r2SCAN meta-GGA run on MnCo5Ga6 (space group Immm), (001) surface, 18.0 Å film finished: mean distance to the nearest neighbour = 2.455 Å, distance between the film's outermost nuclei = 16.64 Å, shortest distance between two atoms = 2.426 Å
r2SCAN meta-GGA run on Ir2Rh (space group Immm, no. 71), (001) surface plane, film 4.0 angstroms in thickness finished: density of states within about 0.2 eV of the Fermi level = 1.842 states/eV per atom
HISS run on Cd3ZnS3Se (space group Cm, no. 8), (010) surface plane, film 6.1 angstroms in thickness finished: ionization energy = 6.93 eV
HSE12 run on Rh2CoAl, slab cut parallel to the (11-20) plane, roughly 8 Å in thickness, outermost Al sites occupied by Pt finished: computed band gap = 0.00 eV